Simulation summary

Q: What does r2SCAN+rVV10 give for Si3Te2Se (P-3m1)?
A: The bulk modulus B is 60 GPa.

Task: estimate the r2SCAN+U result for MgMnF₅ (#2).
Answer: bulk modulus B 61 GPa

Task: estimate the r2SCAN result for Lu₂Co₂I (#194).
Answer: bulk modulus B 61 GPa

Task: estimate the r2SCAN+rVV10 result for ordered CdTe₀.₂S₀.₈ (#82).
Answer: bulk modulus B 58 GPa

Task: estimate the r2SCAN+rVV10 result for CsS4 (Pbcm).
Answer: bulk modulus B 15 GPa

Q: What does r2SCAN give for ilmenite-type MgSnO₃?
A: The bulk modulus B is 160 GPa.

Task: estimate the r2SCAN result for Na2La2Ti3O10 (I4/mmm).
Answer: bulk modulus B 135 GPa

Q: What does r2SCAN give for Th₅AsS₄ (#71)?
A: The bulk modulus B is 119 GPa.

Task: estimate the r2SCAN result for LiVN₂ (#33).
Answer: bulk modulus B 87 GPa

Task: estimate the r2SCAN result for BiRu₂O₆ (#162).
Answer: bulk modulus B 145 GPa

Q: What does r2SCAN give for pyroxene-type BiGaO₃?
A: The bulk modulus B is 94 GPa.

Q: What does r2SCAN+U give for Ba₈V₇O₂₂ (#12)?
A: The bulk modulus B is 96 GPa.

Task: estimate the r2SCAN result for Nd3Ni2Al5 (P4/mbm).
Answer: bulk modulus B 80 GPa

Q: What does r2SCAN+U+rVV10 give for Ra₈Y₄CuW₃O₂₄ (#139)?
A: The bulk modulus B is 136 GPa.

Q: What does r2SCAN give for Ti₂ZnN (#63)?
A: The bulk modulus B is 165 GPa.

Task: estimate the r2SCAN+U result for NiVO3 (P-1).
Answer: bulk modulus B 198 GPa

Q: What does r2SCAN give for t-Fe₃B (#82)?
A: The bulk modulus B is 190 GPa.

Task: estimate the r2SCAN result for RbLiZn₃O₄ (#8).
Answer: bulk modulus B 94 GPa

Q: What does r2SCAN give for A15 V3Pd (Pm-3n)?
A: The bulk modulus B is 181 GPa.

Task: estimate the r2SCAN result for Bi₃ScO₆ (#148).
Answer: bulk modulus B 74 GPa

Task: estimate the r2SCAN result for β-Zr₂N₂S.
Answer: bulk modulus B 171 GPa

Q: What does r2SCAN give for Ti₂TaMo₂ (#166)?
A: The bulk modulus B is 184 GPa.

Task: estimate the r2SCAN+rVV10 result for CuP₄Se₄I (#64).
Answer: bulk modulus B 15 GPa

Q: What does r2SCAN+U give for MgV₄O₁₀ (#2)?
A: The bulk modulus B is 73 GPa.